formula; symmetry; system; theory; remark; result
BeMgSi2P4; I-4; -; PBEsol; -; "shear modulus (Hill average) 45.73 GPa; Young's modulus (Hill average) 116.5 GPa; elastic constant C11 128.8 GPa; elastic constant C12 61.06 GPa; elastic constant C13 66.26 GPa; elastic constant C33 128.9 GPa"
BiCa(10-10) surface; P63/mmc; 12.6 Å film; r2SCAN+SOC; doubtful: it includes the strain energy of another functional's geometry; surface energy 0.6 J/m2